{"formula": "F-43m InAs(110) on Aea2 Si2CN4(100)", "xc": "r2SCAN+rVV10 with HSE06 band edges", "VBO (film − the substrate) [eV]": 1.51, "CBO (film − the substrate) [eV]": -3.96}
{"formula": "AlF3 (10-11) (R-3c)/SiO2 (101) (P41212) heterointerface, coincidence cell 4", "xc": "r2SCAN+rVV10 with HSE06 band edges", "VBO (film − the substrate) [eV]": -2.79, "CBO (film − the substrate) [eV]": 0.399}
{"formula": "YOF (01-12) (R-3m)/Sr3Ti2O7 (001) (I4/mmm) heterointerface, coincidence cell 2", "xc": "r2SCAN+rVV10 with HSE06 band edges", "VBO (film − the substrate) [eV]": -1.48, "CBO (film − the substrate) [eV]": 1.73}
{"formula": "MgTiO3 (01-12) (R-3)/KPrO2 (10-14) (R-3m) heterointerface", "xc": "r2SCAN+rVV10 with HSE06 band edges", "remark": "4f levels left out", "VBO (film − the substrate) [eV]": -0.168, "CBO (film − the substrate) [eV]": 0.0743}
{"formula": "ZrO2 (001) (P42/nmc)/BaSiF6 (10-10) (R-3m) heterointerface", "xc": "r2SCAN+rVV10 with HSE06 band edges", "VBO (film − the substrate) [eV]": 2.34, "CBO (film − the substrate) [eV]": -2.29}
{"formula": "AgAlTe2 (101) (I-42d)/Sb2S3 (100) (Pnma) heterointerface", "xc": "r2SCAN+rVV10 with HSE06 band edges", "VBO (film − the substrate) [eV]": 0.695, "CBO (film − the substrate) [eV]": 0.873}
{"formula": "AlSb (100) (F-43m)/Cu2CdGeTe4 (001) (I-42m) heterointerface", "xc": "r2SCAN+rVV10 with HSE06 band edges", "VBO (film − the substrate) [eV]": 0.488, "CBO (film − the substrate) [eV]": 1.52}
{"formula": "YAlO3 (001) (Pnma)/Si (110) (Fd-3m) heterointerface", "xc": "r2SCAN+rVV10 with HSE06 band edges", "VBO (film − the substrate) [eV]": -4.52, "CBO (film − the substrate) [eV]": 1.72}
{"formula": "Ibam Ba2ZnSb2(010) on R-3m RbTbSe2(0001)", "xc": "r2SCAN+rVV10 with HSE06 band edges", "remark": "4f levels left out", "VBO (film − the substrate) [eV]": -0.372, "CBO (film − the substrate) [eV]": -2.30}
{"formula": "R-3m Sr2NBr(10-14) on I-42d CuInSe2(110)", "xc": "r2SCAN+rVV10 with HSE06 band edges", "VBO (film − the substrate) [eV]": 0.373, "CBO (film − the substrate) [eV]": 2.51}
{"formula": "CuNbO3 (021) (C2/m)/Ca2Si (001) (Pnma) heterointerface", "xc": "r2SCAN+rVV10 with HSE06 band edges", "VBO (film − the substrate) [eV]": -1.64, "CBO (film − the substrate) [eV]": -0.0801}
{"formula": "LiC (101) (Immm)/Cu2GeS3 (010) (Cc) heterointerface, coincidence cell 2", "xc": "r2SCAN+rVV10 with HSE06 band edges", "VBO (film − the substrate) [eV]": -2.93, "CBO (film − the substrate) [eV]": 0.480}
{"formula": "ZrO2 (001) (P42/nmc)/Y2Ti2O7 (100) (Fd-3m) heterointerface", "xc": "r2SCAN+rVV10 with HSE06 band edges", "VBO (film − the substrate) [eV]": 0.636, "CBO (film − the substrate) [eV]": 1.83}
{"formula": "CaGa2As2 (11-20) (R-3m)/CsS (011) (Immm) heterointerface, coincidence cell 2", "xc": "r2SCAN+rVV10 with HSE06 band edges", "VBO (film − the substrate) [eV]": 2.38, "CBO (film − the substrate) [eV]": 0.0815}
{"formula": "P42/mnm GeO2(101) on P21/c La2Si2O7(001)", "xc": "r2SCAN+rVV10 with HSE06 band edges", "VBO (film − the substrate) [eV]": -0.276, "CBO (film − the substrate) [eV]": -3.47}
{"formula": "SrSb2O6 (11-20) (P-31m)/La2O2Se (0001) (P-3m1) heterointerface", "xc": "r2SCAN+rVV10 with HSE06 band edges", "VBO (film − the substrate) [eV]": -2.64, "CBO (film − the substrate) [eV]": -1.05}
{"formula": "SrP (10-10) (P-62m)/Ba2SnO4 (001) (I4/mmm) heterointerface", "xc": "r2SCAN+rVV10 with HSE06 band edges", "VBO (film − the substrate) [eV]": 2.86, "CBO (film − the substrate) [eV]": -0.424}
{"formula": "Ba4As2O (001) (I4/mmm)/Ca2SiO4 (100) (Pnma) heterointerface", "xc": "r2SCAN+rVV10 with HSE06 band edges", "VBO (film − the substrate) [eV]": 4.18, "CBO (film − the substrate) [eV]": -0.617}
{"formula": "RbN3 (112) (I4/mcm)/GaAs (100) (F-43m) heterointerface", "xc": "r2SCAN+rVV10 with HSE06 band edges", "VBO (film − the substrate) [eV]": -2.87, "CBO (film − the substrate) [eV]": 1.39}
{"formula": "Sm2O2Se (01-11) (P-3m1)/SrTiO3 (100) (Pm-3m) heterointerface", "xc": "r2SCAN+rVV10 with HSE06 band edges", "remark": "4f levels left out", "VBO (film − the substrate) [eV]": 1.62, "CBO (film − the substrate) [eV]": 1.26}
{"formula": "CuBr (100) (F-43m)/ZnCr2O4 (100) (Fd-3m) heterointerface", "xc": "r2SCAN+rVV10 with HSE06 band edges", "VBO (film − the substrate) [eV]": 1.38, "CBO (film − the substrate) [eV]": -0.685}
{"formula": "LaGaO3 (001) (Pnma)/AlSb (110) (F-43m) heterointerface", "xc": "r2SCAN+rVV10 with HSE06 band edges", "VBO (film − the substrate) [eV]": -3.33, "CBO (film − the substrate) [eV]": 0.616}
{"formula": "As2O5 (100) (P212121)/Ga2O3 (100) (C2/m) heterointerface", "xc": "r2SCAN+rVV10 with HSE06 band edges", "VBO (film − the substrate) [eV]": -0.390, "CBO (film − the substrate) [eV]": -0.768}
{"formula": "SnO (001) (P4/nmm)/Sr2B2O5 (001) (P21/c) heterointerface", "xc": "r2SCAN+rVV10 with HSE06 band edges", "VBO (film − the substrate) [eV]": 2.34, "CBO (film − the substrate) [eV]": -3.59}